First-principles data

According to GGA-PBEsol, neutral V(In) in cubic ordered Cd0.5Zn0.5In2O4 [No. 216] (28-atom supercell) has a cell spin magnetic moment of 3 μ_B and a largest atomic spin magnetic moment of 0.407 μ_B.